Formula & Space group & Case & Functional & Average outward relaxation of the first-neighbor shell around the defect [angstrom] & Largest displacement of a host atom [angstrom] \\
\hline
Ca2Ni4ZnP3 (calcium nickel zinc phosphide) & P-4m2 & neutral vacant P site (5-fold site), 30-atom simulation cell & r2SCAN meta-GGA & 0.353 & 0.571 \\